Calculated properties

Compound & Space group & Functional & Average interband contribution to Im(ε) in the 800–2500 nm range \\
\hline
hexagonal HfRh6As4 & P-6m2 & r2SCAN meta-GGA & 27 \\
orthorhombic ZrCuAl & Imm2 & r2SCAN meta-GGA & 30 \\
orthorhombic Zr3Co2Ir & Cmmm & r2SCAN meta-GGA & 26 \\
tetragonal Y2MgNi2 & P4/mbm & r2SCAN meta-GGA & 45 \\
Ag6AuBi & P-6m2 & r2SCAN meta-GGA & 60 \\
tetragonal Zr5In4Ga & P4/mmm & r2SCAN meta-GGA & 22 \\
Ba4Pd3 & R-3m & r2SCAN meta-GGA & 21 \\
Zr4PtN2 & Cmcm & r2SCAN meta-GGA & 34 \\
tetragonal Sc2Au3 & I4/mmm & r2SCAN meta-GGA & 25 \\
monoclinic Sn3AsTeS & P2_1/m & r²SCAN+rVV10 & 13 \\
ScFe2Si2 & I4/mmm & r2SCAN meta-GGA & 29 \\
hexagonal Zr4InAlC2 & P-6m2 & r2SCAN meta-GGA & 21 \\
tetragonal CeOsSi & P4/nmm & r2SCAN meta-GGA & 31 \\
tetragonal SrZn2GaAl & I4mm & r2SCAN meta-GGA & 19 \\
hexagonal Y2NS & P6_3/mmc & r2SCAN meta-GGA & 2.1 \\
hexagonal TiAgZn4 & P6/mmm & r2SCAN meta-GGA & 25 \\
tetragonal Hf2ZrSi2 & P4/mbm & r2SCAN meta-GGA & 28 \\
orthorhombic HfTiFe & Imma & r2SCAN meta-GGA & 45 \\
hexagonal Mg6PdBi2 & P-62m & r2SCAN meta-GGA & 20 \\
tetragonal GdURu2 & P4/mmm & r2SCAN meta-GGA & 48 \\
tetragonal YAu2 & I4/mmm & r2SCAN meta-GGA & 13 \\
rhombohedral La3RhPt8 & R-3m & r2SCAN meta-GGA & 46 \\
Hf5TaRu4 & P4/mmm & r2SCAN meta-GGA & 31 \\
tetragonal VNiZn2 & P4/mmm & r2SCAN meta-GGA & 31 \\
La4IrPS2 & P2/m & r²SCAN+rVV10 & 8.7 \\
tetragonal SrZrTiIr2 & I-4m2 & r2SCAN meta-GGA & 21 \\
hexagonal Lu3Rh9Sn3Si2 & P-62m & r2SCAN meta-GGA & 39 \\
cubic Sc6Ga2CN & Fm-3m & r2SCAN meta-GGA & 7.9 \\
tetragonal MnAu5Zn4 & P4/mmm & r2SCAN meta-GGA & 29 \\
La6GeSe5 & C2/m & r²SCAN+rVV10 & 2.0 \\
Ru4Zn3 & I4/mmm & r2SCAN meta-GGA & 38 \\
hexagonal CaRh6Ge4 & P-6m2 & r2SCAN meta-GGA & 36 \\